Ta₃Pd₂ (space group I4/mmm) (+1.5% biaxial strain parallel to (100)) was studied in v2-sregTM, where its average DOS within approximately ±0.2 eV of the Fermi level equals 0.698 states/eV per atom.
Within PBEsol, Pt₂CuAl₄ (space group I4/mmm) is found to have a C44 of 54.16 GPa, a Poisson's ratio from the Hill-averaged bulk and shear moduli of 0.297, an isotropic aggregate V_P of 4.842 km/s, a transverse elastic wave velocity in the polycrystal of 2.604 km/s and a Debye temperature Θ_D from the average sound velocity of 351.9 K.
ordered Hf₀.₅Zr₀.₅B (space group P4/mmm) was studied in TPSS, where its atomic volume equals 14.3 Å³ per atom.
Within HSE06+D3, rhombohedral S (-2.25% biaxial strain in (11-20), no Poisson relaxation) is found to have a theoretical VBM–CBM gap of 3.34 eV. Measurements on unstrained S (Fddd) find a band gap of 2.5 eV.
Within SevenNet-l3i5 (machine-learned potential), BeSiSb₂ (space group Aem2) is found to have an atomic volume of 24.7 Å³ per atom.
ordered In₀.₂₅Ga₀.₇₅P₀.₂₅As₀.₇₅ (space group Pmm2) was studied in PET-MAD-S 1.6 (machine-learned potential), where its atomic volume equals 23.4 Å³ per atom.
Within LDA, CoNiAgCu (space group Pmm2) is found to have an incompressibility of 196 GPa.
Within rev-vdW-DF2, Ti₄PtS₁₀ (space group C2/m) (with the lattice vectors of Sn₄PtS₁₀) is found to have a theoretical VBM–CBM gap of 0.33 eV.
Within r2SCAN+D3(BJ), ZrPtS₄ (space group P2/m) (uniaxial [001] strain of +1%, laterally clamped) is found to have an average nearest-neighbor distance of 2.448 angstrom, a minimum first-shell distance around Pt of 2.418 angstrom and a longest Pt–neighbour distance in the first coordination sphere of 2.438 angstrom.
Within PBEsol+SOC, U3RuRh2Sn3 (space group P-6) (+1.5% biaxial strain in the (0001) plane) is found to have an average DOS within approximately ±0.2 eV of the Fermi level of 1.707 states/eV per atom, a largest single-site spin moment (m_max) of 1.550 μ_B and a largest orbital moment magnitude on any atom of 2.291 μ_B.
Within vdW-DF2, La₂NiAl₄Ge₂ (space group I4/mmm) is found to have an atomic volume of 22.0 Å³ per atom.
Within PBEsol, In₆GaN₆Sb (space group R3m) is found to have a theoretical VBM–CBM gap of 0.00 eV.
Cu₂ZnGeS₄ (space group P-42m) was studied in r2SCAN, where its heat of formation equals -0.56 eV/atom.
Within r2SCAN, BiSbTe (space group P4/nmm) is found to have a frequency of the lowest Γ-point optical mode (negative values denote imaginary frequencies) of -57.51 cm-1.
Within PBEsol, TiSiC₂ (space group R3m) is found to have a heat of formation of -0.14 eV/atom.
C₆F₄I₂ (space group P2₁/c) (under 0.5 GPa) was studied in HSE12, where its theoretical smallest valence-to-conduction band gap at the same k-point equals 4.402 eV.